Computed values

GGA-PBE run on Al3GaAs4 (space group P-43m) (remark: doubtful) finished: ε(0) = 12.8
GGA-PBE run on CaMgF4 (space group I41md) finished: ε(0) = 7.0
GGA-PBEsol run on LaSi2TaO8 (space group No. 119) finished: ε(0) = 14.9
GGA-PBE run on ZnAl2O4 spinel (space group Fd-3m) finished: ε(0) = 9.3 [observed: static permittivity = 8.71 (spinel, microwave frequency, transparent SPS ceramic)]
GGA-PBE run on Zn2TeS (space group No. 115) (remark: doubtful) finished: ε(0) = 11.6
GGA-PBEsol run on Tc2KRbO8 (space group No. 82) finished: ε(0) = 5.8
GGA-PBEsol run on Y3GaO6 (space group R3) finished: ε(0) = 17.1
PBE+D3(BJ) run on InAlSeTe (space group Pm) (remark: doubtful) finished: ε(0) = 11.0
r²SCAN run on CdMgS2 (space group No. 8) finished: ε(0) = 7.5
r²SCAN run on AlGa2N3 (space group No. 119) finished: ε(0) = 9.2
GGA-PBEsol run on Sc3Li2NaN3Cl3 (space group No. 8) finished: ε(0) = 13.7
r2SCAN+D3(BJ)-ATM run on AlGaI6O18 (space group P3) finished: ε(0) = 8.1